DFT results

Formula  Space group  Functional  Remark  Density of states within about 0.2 eV of the Fermi energy [states/eV per atom]
tetragonal AlNb<sub>4</sub>Ti<sub>5</sub>  P4/mmm, No. 123  hybrid DFT (HSE06)  doubtful: it relaxed to a cell whose proportions differ from the given one's by over 8%  0.912
tetragonal Nb<sub>2</sub>Se  P4/nmm, No. 129  r2SCAN+D3(BJ)  -  0.594